According to SevenNet-l3i5 (machine-learned potential), RbCrS2 [R3m, #160] (+2% (10-10) biaxial strain, out-of-plane dimension fixed) (remark: without LO-TO splitting) has a highest zone-center phonon frequency of 285 cm⁻¹.

According to GGA-PBEsol, Pb4Cd2Se5Te [P-3m1, #164] (+1.5% equibiaxial strain in (0001)) (remark: without LO-TO splitting) has a highest zone-center phonon frequency of 148 cm⁻¹.

According to r²SCAN, Li2CdSnTe2Se2 [Fmm2] (remark: doubtful) has a mean electron effective mass of 0.27 electron masses.

At the optB88-vdW level, Zn2BC2 [I4/mmm, #139] shows a density of states within about 0.2 eV of the Fermi level of 0.147 states/eV per atom.